| compound | system | theory | remark | integrated IR absorption intensity per cell, polarised along the surface normal [km/mol] |
|---|---|---|---|---|
| alpha-cristobalite SiO2 (101) surface carrying 4.9 × 10¹⁴ single silanols/cm² | band of the antisymmetric deformation of CH3 bonded to N (the lower in wavenumber of 2 such; one mode per cell) at the reacting site before the step O-Hf(NEtMe)(OH)2* + H2O → O-Hf(OH)3* + HNEtMe (earlier: Hf(NEtMe)4 binds at O-H and loses NEtMe as HNEtMe, then H2O replaces the grafted group's NEtMe with OH, releasing HNEtMe (twice)), 1.6 nm² cell | r2SCAN+rVV10 | not checked against measurements | 2.0 |